Compound & Space group & Case & Method & Result \\
\hline
L10 TiGa & - & - & DFT (r2SCAN) & elastic constant C13 92.70 GPa; elastic constant C33 205.6 GPa; elastic constant C44 116.8 GPa; Poisson's ratio (Hill average) 0.244; longitudinal speed of sound in a polycrystal 6.073 km/s; transverse speed of sound in a polycrystal 3.536 km/s \\
Hf$_{2}$Pb$_{3}$C$_{3}$Sn$_{2}$ & R3m, no. 160 & at the lattice parameters of Ge$_{2}$Pb$_{3}$C$_{3}$Sn$_{2}$ & DFT (r2SCAN) & density of states within about 0.2 eV of the Fermi level 0.435 states/eV per atom \\